HgI [Pm-3m], at 0.5 GPa
functional: HSE06+D3(BJ)
DOS within ~0.2 eV of E<sub>F</sub>: 0.278 states/eV per atom
Fermi velocity averaged over the Fermi surface: 10.28 10⁵ m/s

TaMoS<sub>2</sub>Se<sub>2</sub>, atomically thin sheet
functional: rev-vdW-DF2
DOS within ~0.2 eV of E<sub>F</sub>: 0.570 states/eV per atom

Hf8NiPd [P4/mmm], -2% uniaxial strain along [110]
functional: DFT-PBEsol
DOS within ~0.2 eV of E<sub>F</sub>: 1.018 states/eV per atom
E<sub>strain</sub>: 2.970 meV atom⁻¹
uniaxial stress (tension positive): -2.242 GPa

tetragonal EuAgSF [P4/nmm]
functional: DFT-r2SCAN
remark: doubtful: the average over energy may be far from the value at the Fermi level itself, and can even change the other way
DOS within ~0.2 eV of E<sub>F</sub>: 1.895 states/eV per atom

Na6HgSn2 [C2/m]
functional: BLYP
DOS within ~0.2 eV of E<sub>F</sub>: 0.135 states/eV per atom

trigonal RhNiCuIn<sub>2</sub> [P3m1], pressurized to 3 GPa
functional: DFT-PBEsol
DOS within ~0.2 eV of E<sub>F</sub>: 0.535 states/eV per atom

Co4AgSn5 [P4/mmm]
functional: DFT-HSE06
DOS within ~0.2 eV of E<sub>F</sub>: 0.419 states/eV per atom
spin polarisation in the vicinity of the Fermi level: -22.94 %
maximum spin magnetic moment on a single atom: 1.995 Bohr magnetons

trigonal Ni<sub>2</sub>PtAl<sub>3</sub> [P3m1], (10-10) biaxial strain, ε = -0.5%
functional: rVV10
DOS within ~0.2 eV of E<sub>F</sub>: 0.526 states/eV per atom
E<sub>strain</sub>: 0.472 meV atom⁻¹
avg. in-plane stress (+ = tension): -1.152 GPa

In4NSb3 [R3m], at 3 GPa
functional: DFT-r2SCAN
DOS within ~0.2 eV of E<sub>F</sub>: 0.154 states/eV per atom

Ta6FeAlGa [P-6], +1% uniaxial strain along [0001], other dimensions held
functional: BEEF-vdW
DOS within ~0.2 eV of E<sub>F</sub>: 0.599 states/eV per atom

rhombohedral GeSiC<sub>2</sub> [R3m]
functional: r2SCAN+rVV10
DOS within ~0.2 eV of E<sub>F</sub>: 0.161 states/eV per atom

LaNiAs2 [P4/nmm], +2% biaxial strain in the (001) plane
functional: DFT-PBEsol
DOS within ~0.2 eV of E<sub>F</sub>: 0.748 states/eV per atom
E<sub>strain</sub>: 4.785 meV atom⁻¹
avg. in-plane stress (+ = tension): 1.663 GPa